First-principles data

[DFT (r2SCAN)] Ti₂FeIr intermetallic (space group Fm3̄m), Ni-on-Fe substitution, on 1 of 8 sublattice sites (remark: doubtful): D(E) averaged from about 0.4 eV below to about 0.4 eV above EF = 0.550 states/eV per atom, max. atomic spin moment ms = 1.922 μB
[PBEsol+DMFT] terbium iron silicide TbFe₂Si₂ (space group I4/mmm), Al-on-Si substitution, on 1 of 10 sublattice sites (remark: not the ground state): long-time d-shell moment in the paramagnet (maximum over sites) = 0.431 μB, maximum instantaneous local moment of a d shell = 1.737 μB
[PBEsol0] In2Al5P3Sb4 (space group Cm), neutral Al-on-P antisite (next to 1 Al and 3 In), 42-atom cell (remark: doubtful: the moment doesn't fit the electron count, so bands are partly filled on this k-mesh): calculated E_LUMO − E_HOMO = 0.000 eV, net magnetic moment of the simulation cell (spin only) = 1 μB, max. atomic spin moment ms = 0.103 μB
[hybrid DFT (HSE06)] Na₃Sr₃Sb₂Bi (space group P6̄2m), (101̄0) surface, slab thickness = 7.1 Å: average nearest-neighbor distance = 3.142 Å, height difference between the highest and lowest nuclei in the film = 5.714 Å, separation of the closest pair of atoms = 3.065 Å
[MS0] CuIn intermetallic, (101̄0) thin film, thickness ~11 Å, Au replacing the outermost In atoms: D(E) averaged from about 0.2 eV below to about 0.2 eV above EF = 0.398 states/eV per atom
[DFT (r2SCAN)] GaAl₄P₂As₃ (space group Cm): reciprocal of the direction-averaged inverse hole effective mass = 0.369 m₀, mixing enthalpy with respect to Imm2 Al₅P₂As₃ and Imm2 Ga₅P₂As₃ = 0.33 meV/atom
[mBEEF] hafnium zirconium cobalt arsenide HfZrCoAs (space group P2₁/m), (100) surface, slab thickness = 9.9 Å: D(E) averaged from about 0.2 eV below to about 0.2 eV above EF = 0.672 states/eV per atom
[DFT-PBEsol] PbHgMg₄Se₄Te₂ (space group Cm): transverse acoustic velocity vT in polycrystalline form = 1.397 km/s, Debye temperature ΘD from the average sound velocity = 150.8 K
[DD-r2SCANH] Al₂SiTe (space group I4̄2d): calculated energy band gap = 1.6 eV
[DFT (r2SCAN)] Pd₅Ag₄Zn intermetallic (space group P4/mmm), neutral Ag-site vacancy (site 2 of 2), 40-atom cell, chemical potentials of the pure elements: ΔEf = 1.5 eV
[DFT (r2SCAN)] cesium hexabromotungstate(IV) (space group Fm3̄m), (110) surface, slab thickness = 11.2 Å: D(E) averaged from about 0.2 eV below to about 0.2 eV above EF = 1.497 states/eV per atom
[DFT (r2SCAN)] Sc₂Fe₂CSn₂ (space group C2/m), (010) surface, slab thickness = 5.1 Å: WF = 3.7 eV
[DFT-PBEsol] Pt₂Al₃ intermetallic (space group P3̄m1), Mg-on-Pt substitution, on 1 of 18 sublattice sites: D(E) averaged from about 0.4 eV below to about 0.4 eV above EF = 0.186 states/eV per atom
[DFT (r2SCAN)] strontium molybdenum aluminum oxide Sr₂MoAlO₆ (space group Fm3̄m), neutral native O interstitial, supercell of 40 atoms: maximum change in position of a host atom = 0.651 Å
[r2SCANh] silver copper iron oxide AgCuFe₂O₄ (space group P6̄m2), neutral antisite Ag on the Fe sublattice, supercell of 32 atoms (remark: doubtful: the moment doesn't fit the electron count, so bands are partly filled on this k-mesh): calculated largest Eg near the Fermi energy = 0.496 eV, calculated E_LUMO − E_HOMO = 0.000 eV, net magnetic moment of the simulation cell (spin only) = 34.5 μB, max. atomic spin moment ms = 4.189 μB
[GAM] HgAg₂GeTe₄ (space group I4̄), neutral Hg-site vacancy, 32-atom cell, chemical potentials of the pure elements: ΔEf = 1.2 eV